Calculated properties

[DFT-r2SCAN] tantalum disulfide (R-3m), Sn_Ta, 1 of 8 replaced: density of states within about 0.4 eV of the Fermi level = 0.456 states/eV per atom
[DFT-HSE06] WTi2SiC4 (Pm), P substituting for C (next to 1 Si, 2 Ti and 1 W), 1 in 16: density of states within about 0.4 eV of the Fermi level = 0.218 states/eV per atom
[DFT-PBEsol] D022 titanium trialuminide: density of states within about 0.4 eV of the Fermi level = 0.449 states/eV per atom
[DFT-r2SCAN] Zr2Ti2GeSi (P4mm): density of states within about 0.4 eV of the Fermi level = 0.778 states/eV per atom
[DFT (LDA)] zirconium copper germanide (ZrCuGe) (Pnma): density of states within about 0.4 eV of the Fermi level = 0.448 states/eV per atom
[DFT-PBEsol] Mg3Y3IrCuZn (P3), Ir_Mg^{0}, 27 atoms/cell: density of states within about 0.4 eV of the Fermi level = 0.732 states/eV per atom
[HSE12] antiperovskite Ni3InN: density of states within about 0.4 eV of the Fermi level = 0.163 states/eV per atom
[DFT-PBEsol] Ca-Pt-In compound Ca8PtIn2 (C2/m): density of states within about 0.4 eV of the Fermi level = 0.754 states/eV per atom, shear modulus (Hill average) = 15.21 GPa, Young's modulus (Hill average) = 38.99 GPa, Poisson's ratio (Hill average) = 0.282, longitudinal speed of sound in a polycrystal = 3.678 km/s, transverse speed of sound in a polycrystal = 2.027 km/s
[DFT-r2SCAN] Ba2Ti5O9 (P4/mmm), La substituting for Ba, 1 in 4: density of states within about 0.4 eV of the Fermi level = 0.313 states/eV per atom
[DFT-PBEsol] Zr-Ni compound ZrNi12 (I4/mmm), V_Ni^{0} (12-fold site), 26 atoms/cell: density of states within about 0.4 eV of the Fermi level = 1.568 states/eV per atom, spin polarisation near the Fermi level = -40.22 %, net spin moment of the cell = 8.572 μB, largest spin moment on one atom = 0.486 μB
[vdW-DF-cx] HfTi3As2P2 (P3m1), C_P (next to 6 Ti), 1 of 8 replaced: density of states within about 0.4 eV of the Fermi level = 0.404 states/eV per atom
[vdW-DF-C09] SnPtS3Te (P3m1) (remark: doubtful): density of states within about 0.4 eV of the Fermi level = 0.273 states/eV per atom
[HSE12s] niobium silver tin carbide (Nb4AgSnC2) (P-6m2), Sn_i^{0}, 32 atoms/cell: density of states within about 0.4 eV of the Fermi level = 0.362 states/eV per atom
[r²SCAN+SOC] Sc3Zn8Al (R3m), Sn substituting for Al, 1 in 4: density of states within about 0.4 eV of the Fermi level = 0.631 states/eV per atom
[rVV10] Hf2TaS5Te (P3m1), Se_S (site 4 of 5), 1 of 20 replaced: density of states within about 0.4 eV of the Fermi level = 0.362 states/eV per atom
[DFT-r2SCAN] HfTa3Nb2N6 (P3m1), neutral Hf-on-Ta antisite (site 3 of 3), 48-atom cell: density of states within about 0.4 eV of the Fermi level = 0.214 states/eV per atom
[DFT (LDA)] Pd8Te7Cl (Pmm2), middle impurity pair: density of states within about 0.4 eV of the Fermi level = 0.560 states/eV per atom
[DFT-r2SCAN] Hf-Pt-Ga compound Hf2PtGa2 (C2/m): density of states within about 0.4 eV of the Fermi level = 0.567 states/eV per atom
[GAM] Ti5Mo3N4 (Pmm2), neutral N vacancy (next to 5 Mo and 1 Ti), 24-atom cell: density of states within about 0.4 eV of the Fermi level = 0.673 states/eV per atom
[r²SCAN+SOC] Ti-Cu-Al-Ga compound Ti6CuAlGa (P-6): density of states within about 0.4 eV of the Fermi level = 1.029 states/eV per atom, energy of mixing from Ti6CuGa2 and Ti6CuAl2 in the P-62m structure = 0.263 meV/atom
[rMS-RPBEl] iron germanide (Fe13Ge3) (Pm-3m): density of states within about 0.4 eV of the Fermi level = 0.778 states/eV per atom, spin polarisation near the Fermi level = -34.41 %, largest spin moment on one atom = 2.634 μB
[optB88-vdW] Hf2TiCN2 (P-3m1), V_Ti^{0}, 24 atoms/cell: density of states within about 0.4 eV of the Fermi level = 0.210 states/eV per atom
[DFT-r2SCAN] Sr-Pt-Ga compound SrPtGa (P-6m2): density of states within about 0.4 eV of the Fermi level = 0.602 states/eV per atom
[DFT-r2SCAN] La8Pt2Se2TeS3 (C2/m): density of states within about 0.4 eV of the Fermi level = 0.668 states/eV per atom, energy of mixing from La4PtSeS2 and La4PtSeTe2 in the Imma structure = 19.32 meV/atom
[DFT-HSE06] ZrV4W (F-43m): density of states within about 0.4 eV of the Fermi level = 0.918 states/eV per atom
[DFT-PBEsol] thorium osmium silicide (ThOsSi3) (I4mm): density of states within about 0.4 eV of the Fermi level = 0.383 states/eV per atom
[DFT (LDA)] TiNb2Sn (P42/mmc): density of states within about 0.4 eV of the Fermi level = 1.249 states/eV per atom
[HSE06+D3(BJ)] 2H-niobium disulfide, La_Nb, 1 of 8 replaced: density of states within about 0.4 eV of the Fermi level = 0.337 states/eV per atom
[DFT-PBEsol] zirconium titanium nickel germanide (ZrTiNi2Ge4) (P4mm), Bi_Ge (site 1 of 3), 1 of 16 replaced: density of states within about 0.4 eV of the Fermi level = 0.674 states/eV per atom
[HSEsol] Hf-Ir-Rh compound Hf6Ir5Rh (P-1), Hf_i^{0}, 24 atoms/cell: density of states within about 0.4 eV of the Fermi level = 0.392 states/eV per atom
[r²SCAN+SOC] Sc2SbBi (Pbcm), Ge_Bi, 1 of 8 replaced: density of states within about 0.4 eV of the Fermi level = 0.223 states/eV per atom
[r²SCAN+rVV10] La6In2CO (Fm-3m), N_C, 1 of 4 replaced: density of states within about 0.4 eV of the Fermi level = 0.509 states/eV per atom